AuPtK5O2 in P4/mmm, neutral hydrogen interstitial, pure-element reservoirs, 36-atom supercell | mBEEF (remark: doubtful: it includes the strain energy of another functional's geometry) | defect formation enthalpy ΔHf -0.1 eV
ReMo2TaSe8 in Pmm2, neutral vacant selenium site (next to 2 Mo and 1 Re), pure-element reservoirs, 24-atom supercell | PET-OMat-S (machine-learned potential) (remark: doubtful: it includes the strain energy of another functional's geometry) | defect formation enthalpy ΔHf 2.2 eV
IrCa4 in Pm-3m, neutral vacant calcium site (2-fold site), 40-atom cell, Ca-rich growth conditions | r2SCAN+SOC (remark: doubtful) | defect formation enthalpy ΔHf -0.1 eV
GaIn2Sc2N5 in R-3m, neutral gallium-on-scandium antisite, pure-element reservoirs, 30-atom supercell | HSE06 hybrid DFT | defect formation enthalpy ΔHf 4.3 eV
GaZn3Ca2Ge4 in P-4m2, neutral zinc-on-germanium antisite (site 3 of 3), pure-element reservoirs, 30-atom supercell | MACE-MPA-0 (machine-learned potential) | defect formation enthalpy ΔHf 0.1 eV
Y3TiGa12 in P4/mmm, neutral Ti-on-Y antisite (site 1 of 2), 32-atom cell, from the pure elements | MACE-MPA-0 (machine-learned potential) | defect formation enthalpy ΔHf 1.1 eV
MnCrY2O6 in P2_1/c, neutral manganese-on-yttrium antisite, pure-element reservoirs, 40-atom supercell | r2SCAN meta-GGA (remark: not the ground state) | defect formation enthalpy ΔHf 5.4 eV
Sn2ZnMg3O8 in Imm2, neutral zinc-on-magnesium antisite (4-fold site), pure-element reservoirs, 28-atom supercell | mBEEF (remark: doubtful: it includes the strain energy of another functional's geometry) | defect formation enthalpy ΔHf 2.8 eV
Zn3HgTe4 in Pm, neutral vacant zinc site (site 2 of 3), pure-element reservoirs, 32-atom supercell | GAM (remark: doubtful: it includes the strain energy of another functional's geometry) | defect formation enthalpy ΔHf 1.5 eV
HfGa2Cd3O8 in Cm, neutral vacant oxygen site (site 2 of 8), pure-element reservoirs, 28-atom supercell | MACE-MPA-0+D3(BJ) (machine-learned potential) | defect formation enthalpy ΔHf 4.5 eV
In3PtSc4 in P4/mmm, neutral indium-on-platinum antisite, pure-element reservoirs, 32-atom supercell | GGA-PBEsol | defect formation enthalpy ΔHf 1.8 eV
AuRb2Cl in R-3m, neutral lithium interstitial, pure-element reservoirs, 28-atom supercell | MACE-MPA-0 (machine-learned potential) | defect formation enthalpy ΔHf 0.2 eV